{"formula": "monoclinic Cd8Zn2S2Te5Se3", "sg": "C2, no. 5", "xc": "LDA", "remark": "doubtful: it includes the strain energy of another functional's geometry", "mixing enthalpy with respect to Imm2 Cd4ZnSTe4 and Imm2 Cd4ZnSSe4 [meV/atom]": 4.649}